Calculated properties

We ran SG4 on Ga substituting for Ge in ScAgGe (P-6m2) (1 in 12) and found that its electronic density of states near the Fermi level (within about 0.4 eV) is 0.324 states/eV per atom.
We ran r2SCAN on the (110) surface of ThPo2Br2 (C2/m) (11.8 Å film) and found that its WF is 5.25 eV.
When the (11-20) surface of Al4PAs3 (P3m1) (9.9 Å film) is calculated with LDA (remark: doubtful: it includes the strain energy of another functional's geometry), the surface energy γ is 0.89 J/m².
When the (010) surface of TaRh2 (Cmmm) (6.0 Å film) is calculated with PBEsol, the computed VBM–CBM gap is 0.00 eV.
We ran r2SCAN on K on the La site (K(La)) (next to 1 Bi, 3 Sb and 2 Te) in triclinic La6BiSb3Te2 (#2) (1 of 18 replaced) and found that its electronic density of states near the Fermi level (within about 0.4 eV) is 0.330 states/eV per atom.
When Tl on the Al site (Tl(Al)) in tetragonal Zr3In2Al (#123) (1 of 4 replaced) is calculated with PBEsol, the electronic density of states near the Fermi level (within about 0.4 eV) is 0.683 states/eV per atom.
We ran WC on HfVN2 (P4/mmm) and found that its electronic density of states near the Fermi level (within about 0.4 eV) is 0.777 states/eV per atom.
We ran mBEEF on Na on the Zn site (Na(Zn)) in B1 ZnO (1 of 27 replaced) (remark: doubtful: it includes the strain energy of another functional's geometry) and found that its ΔE_sub is 0.45 eV.